Simulation summary

reaction of H₃PO₄ with AlCl₂(H₂O)–PH₂ (model compound for AlP) that cleaves the Al–P linkage in aqueous solution, 3 additional explicit H₂O, etchant at 1 mol L⁻¹, path starting with binding of the new group at the metal center | PBE0-D3(BJ)/SMD//B3LYP-D4 (remark: this method missed its lab check; includes the metal's uptake of water; the metal may hold too few waters) | complexation free energy at 25 °C (reactant complex minus separated reactants) -11.0 kJ/mol | ΔG(TS1) vs. separated reactants (H transfer, 25 °C) 2.2 kJ/mol | Gibbs energy of I1 relative to the free reactants, with the bond whole and no new non-water group on the metal, at 25 °C -70.0 kJ/mol | free energy of intermediate 2, with the bond unbroken and a new non-aqua ligand on the metal centre, relative to the isolated reactants at 25 °C -45.4 kJ/mol | Gibbs energy ΔG of transition state 3 (hydrogen transfer step) with respect to infinitely separated reactants at 25 °C -43.6 kJ/mol | free-energy change from the separated reactants to the third intermediate at 25 °C (scissile bond intact, incoming non-water group coordinated to the metal) -89.4 kJ/mol
aqueous cleavage of the Si-O bond of Si(OH)3-OPO(OH)2 (a cluster model of phosphosilicate glass) by HF2⁻ with NH4⁺, with 3 extra water molecules treated explicitly, 1 mol L⁻¹ preassembled etchant, via an associative pathway | ωB97M-V/C-PCM//B3LYP-D4 (remark: this method missed its lab check) | complexation free energy at 25 °C (reactant complex minus separated reactants) -20.2 kJ/mol | Gibbs energy change at 25 °C on going from the separated reactants to transition state 1 (Si-F formation accompanied by 2 H transfers) 15.1 kJ/mol | ΔG(INT) vs. separated reactants (adduct, 25 °C) -27.2 kJ/mol | ΔG_TS2 (Si-O breaking + H transfer, T = 25 °C, relative to the free reactants) -12.4 kJ/mol | Gibbs free energy of the product complex relative to the separated reactants at 25 °C -34.8 kJ/mol
rupture of the Ga-N linkage in the Ga(OH)F(H₂O)-NHGa(OH)₂(H₂O) cluster (a model of GaN) by H₂O₂ with its O-O bond intact, in water, 3 additional explicit H₂O, etchant at 1 mol L⁻¹, path starting with binding of the new group at the metal center | PBE0-D3(BJ)/SMD//B3LYP-D4 (remark: this method missed its lab check; includes the metal's uptake of water; the metal may hold too few waters; forms with a further bridge, which can be much lower, were left out) | complexation free energy at 25 °C (reactant complex minus separated reactants) -4.6 kJ/mol | relative Gibbs energy of TS1 (Ga-O bond forming and H transfer, 25 °C, separated reactants taken as zero) 36.8 kJ/mol | Gibbs energy with respect to the infinitely separated reactants of the intermediate with the bond intact and a new group other than water coordinated to the metal at 25 °C -3.9 kJ/mol | ΔG‡(TS2) with respect to the separated reactants for Ga–N bond scission at 25 °C 70.4 kJ/mol | Gibbs free energy of the product complex relative to the separated reactants at 25 °C -12.9 kJ/mol
the aqueous cleavage of the W-O bond of WO2(OH)-OWO2OH (a cluster model of WO3) by acid hydrolysis with H3O⁺, 1 further explicit water, etchant at 1 mol/L, hydrolysis | LC-ωPBE-D3(BJ)/SMD//B3LYP-D4 (remark: this method missed its lab check; includes the metal's uptake of water; the metal may hold too few waters; with so few waters the separated reactants lie too high, so the etchant seems too reactive; forms with a further bridge, which can be much lower, were left out) | complexation free energy at 25 °C (reactant complex minus separated reactants) 2.7 kJ/mol | Gibbs free energy of the product complex relative to the separated reactants at 25 °C 41.9 kJ/mol
the aqueous cleavage of the Si-N bond of Si(NH2)2(OH)-N(SiH3)2 (a cluster model of silicon nitride) by OH⁻ with N(CH3)4⁺, 3 further explicit waters, etchant at 1 mol/L, its parts already together, associative path | r2SCAN-D4/SMD//B3LYP-D4 (remark: this method missed its lab check) | complexation free energy at 25 °C (reactant complex minus separated reactants) -12.1 kJ/mol | relative Gibbs energy of TS1 (Si-O bond forming and H transfer, 25 °C, separated reactants taken as zero) 49.6 kJ/mol | ΔG(INT) vs. separated reactants (adduct, 25 °C) 18.3 kJ/mol | ΔG_TS2 (Si-N breaking + H transfer, T = 25 °C, relative to the free reactants) 48.1 kJ/mol | Gibbs free energy of the product complex relative to the separated reactants at 25 °C -32.9 kJ/mol
aqueous cleavage of the Si-N bond of Si(OSi(OH)3)(OH)2-NHSiH3 (a cluster model of nitride with silica on it) by HO2⁻ (keeping its O-O bond), 3 additional explicit H₂O, etchant at 1 mol L⁻¹, associative reaction path | ωB97M-V/SMD//B3LYP-D4 (remark: this method missed its lab check) | complexation free energy at 25 °C (reactant complex minus separated reactants) -19.4 kJ/mol | G_rel of the 1st TS (forming Si–O bond, 25 °C, zero at separated reactants) 9.3 kJ/mol | Gibbs free energy at 25 °C of adduct intermediate Int1 referenced to the infinitely separated reactants -6.0 kJ/mol | ΔG‡(TS2, H transfer) measured from the separated reactants at 25 °C 21.9 kJ/mol | Gibbs free energy of the second intermediate (adduct) relative to the separated reactants at 25 °C -8.8 kJ/mol | G(TS3, Si-N breaking) − ΣG(isolated reactants) at 25 °C 0.4 kJ/mol
hydrolysis of the Ge–Si bond in the SiGe cluster model GeH₂(SiH₃)-SiH₃ by H2O in aqueous solution, no additional explicit H2O molecules, 1 mol/L etchant, direct route without an adduct | LC-ωPBE-D3(BJ)/SMD//B3LYP-D4 (remark: this method missed its lab check) | complexation free energy at 25 °C (reactant complex minus separated reactants) 9.5 kJ/mol | ΔG(separated reactants → TS, 25 °C) for concerted Ge–O formation, Ge–Si cleavage and H transfer 232.1 kJ/mol | Gibbs free energy of the product complex relative to the separated reactants at 25 °C 27.7 kJ/mol
the aqueous cleavage of the Ge-Si bond of GeH2(SiH3)-SiH3 (a cluster model of SiGe) by OH⁻, 4 further explicit waters, etchant at 1 mol/L, direct path with no adduct | r2SCAN-D4/SMD//B3LYP-D4 (remark: this method missed its lab check) | complexation free energy at 25 °C (reactant complex minus separated reactants) 28.7 kJ/mol | ΔG(INT) relative to isolated reactants (bond cleaved, new group on central atom, T = 25 °C) 108.3 kJ/mol | ΔG‡(TS2, H transfer) measured from the separated reactants at 25 °C 109.6 kJ/mol | Gibbs free energy of the product complex relative to the separated reactants at 25 °C 25.6 kJ/mol
the aqueous cleavage of the B-N bond of B(OH)2-NHBH2 (a cluster model of boron nitride) by water, 3 further explicit waters, in pure water, associative path | PBE0-D3(BJ)/SMD//B3LYP-D4 (remark: this method missed its lab check) | complexation free energy at 25 °C (reactant complex minus separated reactants) 12.3 kJ/mol | ΔG(separated reactants → TS2) at 25 °C with 3 H transfers in TS2 93.9 kJ/mol | Gibbs free energy of the second intermediate (adduct) relative to the separated reactants at 25 °C 66.7 kJ/mol
the aqueous cleavage of the Ge-Si bond of GeH2(SiH3)-SiH3 (a cluster model of SiGe) by HF, no further explicit waters, etchant at 1 mol/L, direct path with no adduct | ωB97M-V/SMD//B3LYP-D4 (remark: this method missed its lab check) | complexation free energy at 25 °C (reactant complex minus separated reactants) 22.3 kJ/mol | ΔG(separated reactants → TS, 25 °C) for concerted Ge–F formation, Ge–Si cleavage and H transfer 195.7 kJ/mol | Gibbs free energy of the product complex relative to the separated reactants at 25 °C -10.7 kJ/mol
reaction of HF with In(OH)₂(H₂O)–AsH₂ (model compound for InAs) that cleaves the In–As linkage in aqueous solution, no extra explicit waters, [etchant] = 1 mol/L, route where the incoming group first coordinates the metal | ωB97M-V/SMD//B3LYP-D4 (remark: this method missed its lab check; includes the metal's uptake of water; the metal may hold too few waters) | complexation free energy at 25 °C (reactant complex minus separated reactants) -27.1 kJ/mol | Gibbs free energy of TS1 relative to the separated reactants (2 H transfers) at 25 °C 67.5 kJ/mol | Gibbs energy of I1 relative to the free reactants, with the bond whole and no new non-water group on the metal, at 25 °C 26.0 kJ/mol | free energy of the second transition state (In–F bond formation and hydrogen transfer) with respect to the isolated reactants at 25 °C 48.9 kJ/mol | free energy of intermediate 2, with the bond unbroken and a new non-aqua ligand on the metal centre, relative to the isolated reactants at 25 °C 6.7 kJ/mol | Gibbs free energy of the product complex relative to the separated reactants at 25 °C 21.5 kJ/mol
HF₂⁻-mediated Si–O bond scission in the SiO₂ model cluster SiF₃-OSi(OH)₃ in water, +1 explicit H2O, [etchant] = 1 M, associative route | ωB97M-V/SMD//B3LYP-D4 (remark: this method missed its lab check; with so few waters the separated reactants lie too high, so the etchant seems too reactive) | complexation free energy at 25 °C (reactant complex minus separated reactants) 2.6 kJ/mol | G_rel of the 1st TS (forming Si–F bond, 25 °C, zero at separated reactants) 4.8 kJ/mol | Gibbs free energy at 25 °C of adduct intermediate Int1 referenced to the infinitely separated reactants -31.3 kJ/mol | free energy of the second transition state (Si–F bond formation and hydrogen transfer) with respect to the isolated reactants at 25 °C -3.6 kJ/mol | Gibbs free energy of the second intermediate (adduct) relative to the separated reactants at 25 °C -14.3 kJ/mol | Gibbs energy ΔG of transition state 3 (hydrogen transfer step) with respect to infinitely separated reactants at 25 °C 1.1 kJ/mol
the aqueous oxidation of the Ge-Si bond of Ge(SiH3)3-SiH3 (a cluster model of SiGe) by H2O2 with NH3, 3 further explicit waters, etchant at 1 mol/L, its parts already together, multistep oxidation | LC-ωPBE-D3(BJ)/SMD//B3LYP-D4 (remark: this method missed its lab check) | complexation free energy at 25 °C (reactant complex minus separated reactants) 27.9 kJ/mol | G_rel of the 1st TS (forming Si–O bond, 25 °C, zero at separated reactants) 60.9 kJ/mol | ΔG(IM1) vs. separated reactants (bond intact, 25 °C) 55.8 kJ/mol | ΔG‡(TS2) with respect to the separated reactants for Ge–Si bond scission at 25 °C 88.0 kJ/mol | G_rel of Int2 (bond cleaved without replacement, T = 25 °C, isolated reactants as zero) 59.5 kJ/mol | ΔG_TS3 (relative to separated reactants, Ge-O formation, O-O cleavage, T = 25 °C) 103.0 kJ/mol
HF₂⁻-mediated Ge–O bond scission in the GeO₂ model cluster Ge(OH)₃-OGe(OH)₃ in water, 4 additional explicit H₂O, etchant at 1 mol L⁻¹, associative reaction path | ωB97M-V/SMD//B3LYP-D4 (remark: this method missed its lab check) | complexation free energy at 25 °C (reactant complex minus separated reactants) 8.0 kJ/mol | G_rel of the 1st TS (forming Ge–F bond, 25 °C, zero at separated reactants) 23.1 kJ/mol | Gibbs free energy at 25 °C of adduct intermediate Int1 referenced to the infinitely separated reactants 3.1 kJ/mol | Gibbs free energy of the second intermediate (adduct) relative to the separated reactants at 25 °C 7.0 kJ/mol | G(TS3, Ge-O breaking) − ΣG(isolated reactants) at 25 °C 16.1 kJ/mol | Gibbs free energy of the product complex relative to the separated reactants at 25 °C -24.9 kJ/mol
Si-N bond breaking by H2O (aqueous, Si3N4 cluster model Si(OH)₃-NHSiH₃), pure water, 2 explicit water molecules added, via the associative pathway | DLPNO-CCSD(T)/CBS//B3LYP-D4 plus ωB97M-V/SMD solvation (remark: this method missed its lab check) | complexation free energy at 25 °C (reactant complex minus separated reactants) 18.0 kJ/mol | Gibbs energy change at 25 °C on going from the separated reactants to transition state 1 (Si-O formation accompanied by 2 H transfers) 103.8 kJ/mol | ΔG(INT) vs. separated reactants (adduct, 25 °C) 29.8 kJ/mol | ΔG‡(TS2) with respect to the separated reactants for Si–N bond scission at 25 °C 34.4 kJ/mol | Gibbs free energy of the product complex relative to the separated reactants at 25 °C -12.5 kJ/mol
the aqueous cleavage of the Si-Ge bond of Si(GeH3)3-GeH3 (a cluster model of SiGe) by OH⁻ with N(CH3)4⁺, 3 further explicit waters, etchant at 1 mol/L, its parts already together, associative path | PBE0-D3(BJ)/SMD//B3LYP-D4 (remark: this method missed its lab check) | complexation free energy at 25 °C (reactant complex minus separated reactants) 24.9 kJ/mol | G_rel of the 1st TS (forming Si–O bond, 25 °C, zero at separated reactants) 49.5 kJ/mol | Gibbs free energy at 25 °C of adduct intermediate Int1 referenced to the infinitely separated reactants 37.7 kJ/mol | Gibbs free energy of the second intermediate (bond cleaved, new group on the central atom) relative to the separated reactants at 25 °C 29.7 kJ/mol | Gibbs energy ΔG of transition state 3 (hydrogen transfer step) with respect to infinitely separated reactants at 25 °C 32.5 kJ/mol | Gibbs free energy of the product complex relative to the separated reactants at 25 °C -27.1 kJ/mol
Si–O bond cleavage in SiF₃-OSn(OH)₃ (tin silicate cluster model) by H₃PO₄ in aqueous solution, 3 additional explicit H₂O, etchant at 1 mol L⁻¹, associative reaction path | PBE0-D3(BJ)/SMD//B3LYP-D4 (remark: this method missed its lab check; includes the metal's uptake of water; the metal may hold too few waters; forms with a further bridge, which can be much lower, were left out) | complexation free energy at 25 °C (reactant complex minus separated reactants) -45.9 kJ/mol | G_rel of the 1st TS (forming Si–O bond, 25 °C, zero at separated reactants) -6.7 kJ/mol | Gibbs free energy at 25 °C of adduct intermediate Int1 referenced to the infinitely separated reactants -35.5 kJ/mol | ΔG(separated reactants → TS2) at 25 °C with 2 H transfers in TS2 -9.1 kJ/mol | Gibbs free energy of the second intermediate (adduct) relative to the separated reactants at 25 °C -19.2 kJ/mol | G_rel of the 3rd TS (Si-O bond-forming step, T = 25 °C, zero at separated reactants) -6.4 kJ/mol
reaction of HF with Sn(OH)–OSnOH (model compound for SnO) that cleaves the Sn–O linkage in aqueous solution, 3 additional explicit H₂O, etchant at 1 mol L⁻¹, path starting with binding of the new group at the metal center | r2SCAN-D4/SMD//B3LYP-D4 (remark: this method missed its lab check; includes the metal's uptake of water; the metal may hold too few waters; forms with a further bridge, which can be much lower, were left out) | complexation free energy at 25 °C (reactant complex minus separated reactants) -97.6 kJ/mol | G_rel of the 1st TS (forming Sn–F bond, 25 °C, zero at separated reactants) -86.3 kJ/mol | Gibbs energy with respect to the infinitely separated reactants of the intermediate with the bond intact and a new group other than water coordinated to the metal at 25 °C -119.6 kJ/mol | Gibbs free energy of the product complex relative to the separated reactants at 25 °C -96.9 kJ/mol
Si–O bond cleavage in Si(OSiH₃)₃-OSiH₃ (SiO₂ cluster model) by HO₂⁻ in aqueous solution with the anion's O–O bond left intact, 3 additional explicit H₂O, etchant at 1 mol L⁻¹, associative reaction path | PBE0-D3(BJ)/SMD//B3LYP-D4 (remark: this method missed its lab check) | complexation free energy at 25 °C (reactant complex minus separated reactants) 29.7 kJ/mol | G_rel of the 1st TS (forming Si–O bond, 25 °C, zero at separated reactants) 48.8 kJ/mol | ΔG(INT) vs. separated reactants (adduct, 25 °C) 15.2 kJ/mol | ΔG_TS2 (Si-O breaking + H transfer, T = 25 °C, relative to the free reactants) 60.0 kJ/mol | Gibbs free energy of the product complex relative to the separated reactants at 25 °C 23.4 kJ/mol
F⁻ attack on a Zr(OH)₃-OZr(OH)₃ cluster representing ZrO₂ with Zr–O bond rupture in aqueous medium, with 1 additional explicit H₂O, etchant 1 mol/L, path beginning with the incoming ligand binding to the metal | PBE0-D3(BJ)/SMD//B3LYP-D4 (remark: this method missed its lab check; includes the metal's uptake of water; the metal may hold too few waters; with so few waters the separated reactants lie too high, so the etchant seems too reactive; forms with a further bridge, which can be much lower, were left out) | complexation free energy at 25 °C (reactant complex minus separated reactants) -26.4 kJ/mol | G_rel of the 1st TS (forming Zr–F bond, 25 °C, zero at separated reactants) -13.7 kJ/mol | ΔG for forming the first intermediate, with the bond unbroken and a new non-water ligand on the metal, from the separate reactants at 25 °C -77.6 kJ/mol | ΔG‡(TS2, H transfer) measured from the separated reactants at 25 °C -24.6 kJ/mol | free energy of intermediate 2, with the bond unbroken and a new non-aqua ligand on the metal centre, relative to the isolated reactants at 25 °C -69.6 kJ/mol | G(TS3, Zr-O breaking) − ΣG(isolated reactants) at 25 °C -19.0 kJ/mol
oxidation in aqueous solution of the Si-Si bond in SiH(OH)-Si on an edge of a ten-silicon-atom cage capped with H, mimicking a (100) face, by H₂O₂ together with NH₃, 3 extra explicit H2O, preassociated etchant at 1 mol/L, multistep oxidation | ωB97M-V/SMD//B3LYP-D4 (remark: this method missed its lab check) | complexation free energy at 25 °C (reactant complex minus separated reactants) 15.9 kJ/mol | G_rel of the 1st TS (forming Si–O bond, 25 °C, zero at separated reactants) 47.9 kJ/mol | ΔG(INT) vs. separated reactants (adduct, 25 °C) 33.1 kJ/mol | second transition-state free energy at 25 °C for silicon–oxygen bond formation with hydrogen transfer and cleavage of the Si–Si and O–O bonds, referenced to infinitely separated reactants 40.1 kJ/mol | Gibbs free energy of the product complex relative to the separated reactants at 25 °C -482.6 kJ/mol
cleavage of the Si–Si bond in the Si cluster model SiH₂(SiH₃)-SiH₃ by aqueous OH⁻, 6 additional explicit H₂O, etchant at 1 mol L⁻¹, associative reaction path | LC-ωPBE-D3(BJ)/SMD//B3LYP-D4 (remark: this method missed its lab check) | complexation free energy at 25 °C (reactant complex minus separated reactants) 29.8 kJ/mol | G_rel of the 1st TS (forming Si–O bond, 25 °C, zero at separated reactants) 52.9 kJ/mol | Gibbs free energy at 25 °C of adduct intermediate Int1 referenced to the infinitely separated reactants 43.3 kJ/mol | ΔG_TS2 (Si-Si breaking, T = 25 °C, relative to the free reactants) 73.2 kJ/mol | Gibbs free energy of the second intermediate (bond cleaved, new group on the central atom) relative to the separated reactants at 25 °C 56.8 kJ/mol | Gibbs energy ΔG of transition state 3 (hydrogen transfer step) with respect to infinitely separated reactants at 25 °C 53.6 kJ/mol
HF₂⁻-mediated Si–O bond scission in the SiO₂ model cluster Si(OH)₂F-OSi(OH)₃ in water, +1 explicit H2O, [etchant] = 1 M, associative route | DLPNO-CCSD(T)/CBS//B3LYP-D4 plus ωB97M-V/SMD solvation (remark: this method missed its lab check; with so few waters the separated reactants lie too high, so the etchant seems too reactive) | complexation free energy at 25 °C (reactant complex minus separated reactants) -6.8 kJ/mol | G_rel of the 1st TS (forming Si–F bond, 25 °C, zero at separated reactants) 18.6 kJ/mol | ΔG(INT) vs. separated reactants (adduct, 25 °C) -2.8 kJ/mol | ΔG_TS2 (Si-O breaking + H transfer, T = 25 °C, relative to the free reactants) 31.8 kJ/mol | Gibbs free energy of the product complex relative to the separated reactants at 25 °C -24.3 kJ/mol
oxidation in aqueous solution of the Si-Si bond in SiHF-Si on an edge of a ten-silicon-atom cage capped with H, mimicking a (100) face, by H₂O₂ together with HCl, +3 explicit H2O, [preassociated etchant] = 1 M, one-step oxidation | r2SCAN-D4/SMD//B3LYP-D4 (remark: this method missed its lab check) | complexation free energy at 25 °C (reactant complex minus separated reactants) 29.2 kJ/mol | transition-state Gibbs free energy relative to separated reactants, formation of 3 Si-O bonds with Si-Si and O-O cleavage and 2 H transfers at 25 °C 55.5 kJ/mol | Gibbs free energy of the product complex relative to the separated reactants at 25 °C -470.7 kJ/mol
the aqueous cleavage of the Ge-O bond of Ge(GeH3)3-OGeH3 (a cluster model of germanium's native oxide) by H2O2 (keeping its O-O bond), 3 further explicit waters, etchant at 1 mol/L, direct path with no adduct | PBE0-D3(BJ)/SMD//B3LYP-D4 (remark: this method missed its lab check) | complexation free energy at 25 °C (reactant complex minus separated reactants) 14.8 kJ/mol | Gibbs free energy of the product complex relative to the separated reactants at 25 °C 21.5 kJ/mol
reaction of HF with WO₂(OH)–OWO₂OH (model compound for WO₃) that cleaves the W–O linkage in aqueous solution, with 1 additional explicit H₂O, etchant 1 mol/L, path beginning with the incoming ligand binding to the metal | ωB97M-V/SMD//B3LYP-D4 (remark: this method missed its lab check; includes the metal's uptake of water; the metal may hold too few waters; forms with a further bridge, which can be much lower, were left out) | complexation free energy at 25 °C (reactant complex minus separated reactants) 16.0 kJ/mol | relative Gibbs energy of TS1 (W-F bond forming and H transfer, 25 °C, separated reactants taken as zero) 21.2 kJ/mol | Gibbs energy with respect to the infinitely separated reactants of the intermediate with the bond intact and a new group other than water coordinated to the metal at 25 °C -38.0 kJ/mol | Gibbs free energy of the product complex relative to the separated reactants at 25 °C 3.6 kJ/mol
the aqueous cleavage of the Al-O bond of AlF2(H2O)-OAl(OH)2(H2O) (a cluster model of Al2O3) by HF2⁻, 3 further explicit waters, etchant at 1 mol/L, a path on which the metal first binds the new group | ωB97M-V/C-PCM//B3LYP-D4 (remark: this method missed its lab check; includes the metal's uptake of water; the metal may hold too few waters; forms with a further bridge, which can be much lower, were left out) | complexation free energy at 25 °C (reactant complex minus separated reactants) -57.2 kJ/mol | Gibbs energy change at 25 °C on going from the separated reactants to transition state 1 (Al-F formation accompanied by 2 H transfers) -22.1 kJ/mol | free energy of intermediate 2, with the bond unbroken and a new non-aqua ligand on the metal centre, relative to the isolated reactants at 25 °C -89.0 kJ/mol
acid hydrolysis of the Al–P bond in the AlP cluster model AlCl₂(H₂O)-PH₂ by aqueous H₃O⁺, 3 additional explicit water molecules, 1 M etchant, hydrolysis | DLPNO-CCSD(T)/CBS//B3LYP-D4 plus ωB97M-V/SMD solvation (remark: this method missed its lab check; includes the metal's uptake of water; the metal may hold too few waters) | complexation free energy at 25 °C (reactant complex minus separated reactants) 22.7 kJ/mol | ΔG(TS1) vs. separated reactants (H transfer, 25 °C) 46.8 kJ/mol | free energy of the intermediate with respect to the isolated reactants at 25 °C (bond unbroken, no new group on the metal center except water) -69.3 kJ/mol | Gibbs free energy of the product complex relative to the separated reactants at 25 °C -95.9 kJ/mol
the aqueous cleavage of the Si-O bond of SiF-O at a bridgehead of the cage Si(OSiH2O)3SiH (a cluster model of SiO2) by F⁻, 3 further explicit waters, etchant at 1 mol/L, associative path | ωB97M-V/SMD//B3LYP-D4 (remark: this method missed its lab check) | complexation free energy at 25 °C (reactant complex minus separated reactants) 39.9 kJ/mol | G_rel of the 1st TS (forming Si–F bond, 25 °C, zero at separated reactants) 40.4 kJ/mol | ΔG(INT) vs. separated reactants (adduct, 25 °C) 7.4 kJ/mol | ΔG‡(TS2) with respect to the separated reactants for Si–O bond scission at 25 °C 49.0 kJ/mol | Gibbs free energy of the product complex relative to the separated reactants at 25 °C -7.0 kJ/mol
OH⁻-mediated Si–N bond breaking in the Si(NH₂)₃-NH₂ cluster model of silicon nitride in water, 2 additional explicit H₂O, etchant at 1 mol L⁻¹, associative reaction path | ωB97M-V/C-PCM//B3LYP-D4 (remark: this method missed its lab check) | complexation free energy at 25 °C (reactant complex minus separated reactants) 35.5 kJ/mol | relative Gibbs energy of TS1 (Si-O bond forming and H transfer, 25 °C, separated reactants taken as zero) 68.8 kJ/mol | Gibbs free energy at 25 °C of adduct intermediate Int1 referenced to the infinitely separated reactants 39.4 kJ/mol | Gibbs free energy of the second intermediate (adduct) relative to the separated reactants at 25 °C 35.3 kJ/mol | G(TS3, Si-N breaking) − ΣG(isolated reactants) at 25 °C 39.6 kJ/mol | Gibbs free energy of the product complex relative to the separated reactants at 25 °C -28.9 kJ/mol
H₂PO₄⁻-mediated Si–N bond breaking in the SiH(OH)₂-NHSiH₃ cluster model of silicon nitride in water, 3 additional explicit H₂O, etchant at 1 mol L⁻¹, associative reaction path | ωB97M-V/C-PCM//B3LYP-D4 (remark: this method missed its lab check) | complexation free energy at 25 °C (reactant complex minus separated reactants) -1.0 kJ/mol | G_rel of the 1st TS (forming Si–O bond, 25 °C, zero at separated reactants) 58.7 kJ/mol | ΔG(INT) vs. separated reactants (adduct, 25 °C) 2.6 kJ/mol | Gibbs free energy of the product complex relative to the separated reactants at 25 °C -30.6 kJ/mol
reaction of Si(GeH₃)₃–GeH₃ (model compound for SiGe) with HF and the H₃O⁺ ion that cleaves the Si–Ge linkage in water, with 3 extra waters treated explicitly, 1 mol L⁻¹ preassembled etchant, direct pathway involving no adduct | r2SCAN-D4/SMD//B3LYP-D4 (remark: this method missed its lab check) | complexation free energy at 25 °C (reactant complex minus separated reactants) 31.4 kJ/mol | relative Gibbs energy of the TS at 25 °C (Si-F formation, Si-Ge cleavage and 3 H transfers, separated reactants = 0) 150.8 kJ/mol | Gibbs free energy of the product complex relative to the separated reactants at 25 °C -8.0 kJ/mol